DFT results

## AsGa₆P₃Sb₂ (space group Pm)
SCAN results
remark: doubtful: it includes the strain energy of another functional's geometry
mixing enthalpy with respect to Pm Ga₂PAs and Pm Ga₂PSb: 15.45 meV atom⁻¹